Simulation summary

| formula | symmetry | functional | remark | net magnetic moment μ [μB/atom] |
|---|---|---|---|---|
| A15 Nb$_{3}$Pb | Pm$\bar{3}$n, #223 | r2SCAN+rVV10 | - | 0.08 |
| cubic Laves phase HfV$_{2}$ | - | r2SCAN+D4 | in its own antiferromagnetic order | 0.00 |
| Cr$_{2}$GaC | P6$_{3}$/mmc, #194 | LAK | in its own antiferromagnetic order | 0.00 |
| CeRu4P12 | Im-3 | SCAN | in its own antiferromagnetic order | 0.00 |
| K$_{6}$Yb$_{3}$P$_{5}$S$_{20}$ | C2/c, #15 | PBE+D3 | - | 0.09 |
| A15 Nb$_{3}$Au | - | OFR2 | - | 0.00 |
| B2 HfRu | Pm-3m | HSEsol | - | 0.00 |
| LiEuPSe$_{4}$ | Ama2, #40 | HSE06 | in its own antiferromagnetic order | 0.00 |